DFT results

crystal  system  method  remark  log10 of the reaction probability at 250 °C
amorphous HfO2 with 6.7 OH per nm²  reaction [C4H9S]* + Y(MeCp)3 → MeCp* + [C4H9S]Y(MeCp)2 (Y(MeCp)3 = tris(methylcyclopentadienyl)yttrium) at a full inhibitor layer of butanethiol (bound by BuSH + OH* → C4H9S* + H2O; 3.3 per nm²), 1.19 nm² cell, gas at 10 Pa  transition-state theory on rev-vdW-DF2//r2SCAN+rVV10  not checked against measurements; from a constrained structure, not a true saddle; one patch of a glass that a learned potential made; with estimated vibrations  -13.2
bare Ru(0001)  reaction Ru(EtCp)2 → C14H17Ru* + H* (by C-H scission; Ru(EtCp)2 = bis(ethylcyclopentadienyl)ruthenium) at a full inhibitor layer of (dimethylamino)dimethyl(3,3,3-trifluoropropyl)silane (bound by SiMe2(C2H4CF3)(NMe2) → SiC7H15NF3* + ½ H2; 1.9 per nm²), 1.57 nm² cell, gas at 10 Pa  transition-state theory on optB88-vdW//r2SCAN+rVV10  not checked against measurements; an unconfirmed saddle; may include the layer's own decomposition; other bonds change too; the inhibitors move aside, over an unknown barrier; the true top may be higher; with estimated vibrations  0.0
TiN (100), bare  reaction RuO4 → RuO3* + O* at a full inhibitor layer of diethyl sulfide (bound by Et2S → C2H5S* + C2H5*; 2.2 per nm²), less one molecule per cell,, lateral cell area 1.78 nm², under 10 Pa of gas  transition-state theory on r2SCAN+rVV10  not checked against measurements; from a constrained structure, not a true saddle; no saddle was found; with estimated vibrations  0.0
methylated amorphous SiO2 (a model of SiOCH), with 2.8 Si-CH3 and 1.4 OH per nm²  reaction AlH3(NMe3) → AlH3* + NMe3 (AlH3(NMe3) = trihydrido(trimethylamine)aluminium) at a full inhibitor layer of (dimethylamino)trimethylsilane (bound by SiMe3(NMe2) + H* → SiC3H9* + C2H7N; 0.7 per nm²), 1.45 nm² cell, gas at 10 Pa  transition-state theory on optB88-vdW//r2SCAN+rVV10  not checked against measurements; no saddle was found; one patch of a glass that a learned potential made; the products lie above the transition state; the slab may have a lower form; with estimated vibrations  -6.7